compound  case  functional  remark  result
Mo(PhEt) adsorbed on Mo(110) precovered with 8.0 O per nm²  1.12 nm² cell, PhEt: ethylbenzene  r2SCAN+rVV10//rev-vdW-DF2  the same calculation in rev-vdW-DF2 missed its lab check on clean surfaces  formation energy (against Mo(s), CH4(g) and H2(g)) 7.84 eV
BH2 adsorbed on Rh(111) precovered with 7.0 Cl per nm²  1.01 nm² cell  optB88-vdW//rev-vdW-DF2  the same calculation in rev-vdW-DF2 missed its lab check on clean surfaces  formation energy (against BH3(g) and H2(g)) -1.37 eV; change in adsorption energy from the clean surface (positive if weaker) 0.75 eV
interstitial O in a-InGaZnO4 at a reduced density of 5.24 g/cm³  at a site where it rests at charge 0 as a peroxide ion, with O bonded to Ga at 1.93 Å, In at 2.28 Å, and O bonded to Zn at 1.96 Å, In at 2.22 Å, Fermi level at the conduction band minimum, against ½O2  r²SCAN  a learned potential made the glass; not checked against measurements, and a related check on crystals missed; one site in one model  formation energy (charge 0) 0.87 eV; formation energy (charge -2) -0.52 eV
Cl-doped amorphous In-Ga-O (one Cl_O, In:Ga = 1:2)  at an O site with original bond lengths of 1.84 and 1.88 Å (Ga–O) and 2.17 Å (In–O), EF at the CBM, relative to ½Cl2 and ½O2  DD-PBE0  a learned potential made the glass; not checked against measurements; one site in one model; includes a lasting rearrangement of the glass  formation energy (charge -1) 3.00 eV
CH2CN adsorbed on Ni-terminated δ-Ni2Si(100) (axes b < a < c)  -  RPBE//rev-vdW-DF2  the same calculation in rev-vdW-DF2 missed its lab check  formation energy (against CH4(g), NH3(g) and H2(g)) 3.36 eV
interstitial H near Si3N4-covered polar faces of Al0.25Ga0.75N  1.7 Å into the amorphous Si3N4 from interface 1, the metal face, (0001), of Al0.25Ga0.75N against Si3N4, bonded to 1 N at charge +1, bonded to 1 Ga at charge -1, Fermi level at the VBM of Al0.25Ga0.75N, against H2 molecules  HISS  one site in one model; the defect moves or rebonds away from this site; not checked against measurements  formation energy (charge +1) -3.22 eV
H adsorbed on the Ru(0001) surface with 1.9 preadsorbed EtCp ligands per nm²  A = 1.59 nm²  r2SCAN+rVV10//rev-vdW-DF2  the same calculation in rev-vdW-DF2 missed its lab check on clean surfaces  formation energy (against H2(g)) -0.72 eV
Mo/N-terminated β-Mo2N(001) with adsorbed Mo(NH)Br4  -  rev-vdW-DF2  this method missed its lab check  formation energy (against Mo(s), HBr(g), NH3(g) and H2(g)) -7.14 eV
O vacancy in the vicinity of the a-InGa3Zn2O8/a-HfO2 interface  with the Fermi level at the a-InGa3Zn2O8 VBM and O2 molecules as reference state, 1.7 Å into a-InGa3Zn2O8 from interface 2, bonds to 2 gallium, 1 indium and 1 zinc  HSE06  one site in one model; a nearby site is lower; a lower state of another sort isn't counted; not converged with the cell's size; a lower structure may be missing; not checked against measurements  formation energy (charge +2) -2.15 eV
COOH/NiSi(010) (Ni/Si-terminated, axis convention b < a < c)  -  rev-vdW-DF2  this method missed its lab check  formation energy (against H2O(g), CH4(g) and H2(g)) 0.98 eV
fluorine substituting for oxygen in amorphous indium gallium zinc oxide (In:Ga:Zn = 3:1:1)  oxygen position formerly bound to four indium atoms at 2.12, 2.24, 2.34 and 2.37 Å, Fermi level at the bottom of the conduction band, relative to half a molecule each of F2 and O2  HISS  a learned potential made the glass; not checked against measurements; one site in one model; the ion has left its site, so it's more like an interstitial near a neutral vacancy  formation energy (charge -1) 0.70 eV
dmap adsorbed on Al-terminated θ-CuAl2(001)  dmap: 1-dimethylamino-2-propoxide  optB88-vdW//rev-vdW-DF2  the same calculation in rev-vdW-DF2 missed its lab check  formation energy (against CH4(g), H2O(g), NH3(g) and H2(g)) 1.87 eV
SiCl2CH2CHCH2 on the Si-terminated (111) surface of NiSi2  -  r2SCAN+rVV10//rev-vdW-DF2  the same calculation in rev-vdW-DF2 missed its lab check  formation energy (against CH4(g), SiH4(g), HCl(g) and H2(g)) -0.20 eV
CH3N on the silicon-terminated (021) surface of C49-phase TiSi2 (lattice parameters a < c < b)  -  RPBE//rev-vdW-DF2  the same calculation in rev-vdW-DF2 missed its lab check  formation energy (against CH4(g), NH3(g) and H2(g)) 0.83 eV
interstitial H near the interface of amorphous Al2O3 on amorphous SiO2  4.9 Å into the amorphous Al2O3 from interface 2, bonded to 1 O at charge +1, bonded to 2 Al at charge -1, Fermi level at the VBM of amorphous Al2O3, against H2 molecules  HISS  one site in one model; the H stays a proton, with its electrons on the stack's own atoms; not checked against measurements  formation energy (charge 0) 2.32 eV
nitrogen substituting for oxygen in amorphous indium gallium zinc oxide (In:Ga:Zn = 1:2:1)  substituting for O that had Zn neighbors at 1.93, 1.94 and 2.01 Å and one Ga at 2.02 Å, Fermi energy at the conduction band edge, with respect to ½N2 and ½O2  DD-PBE0  a learned potential made the glass; not checked against measurements, and a related check on crystals missed; one site in one model  formation energy (charge +1) 6.45 eV; formation energy (charge -1) 3.73 eV
WCp2 adsorbed on W(110)  -  r2SCAN+rVV10//rev-vdW-DF2  the same calculation in rev-vdW-DF2 missed its lab check  formation energy (against W(s), CH4(g) and H2(g)) 9.27 eV
CH2C(N)CH2O adsorbed on the Cu(111) surface  -  RPBE//rev-vdW-DF2  the same calculation in rev-vdW-DF2 missed its lab check  formation energy (against CH4(g), NH3(g), H2O(g) and H2(g)) 6.73 eV
SiH2N(CH3)2* on Co/Si-terminated CoSi(100)  -  r2SCAN+rVV10//rev-vdW-DF2  the same calculation in rev-vdW-DF2 missed its lab check; the slab's lower magnetic state isn't used  formation energy (against CH4(g), NH3(g), SiH4(g) and H2(g)) -0.58 eV